First-principles data

LAK on r²SCAN geometries predicts that a Ga atom (bonded to 4 O; 3.36 Å from the defect) at an O vacancy holding two H (charge +2; as one H on metal and a hydroxyl; the missing O was bonded to 1 In, 1 Ga and 1 Zn; nearest metals In at 2.0 Å, Ga at 2.0 Å, Zn at 2.5 Å, Zn at 2.9 Å and Ga at 2.9 Å) in a-InGaZnO4 (cooling rate 3 K/ps) (remark: such values missed their lab check; a learned potential made the glass) has a C_Q(⁷¹Ga) of -10.8 MHz.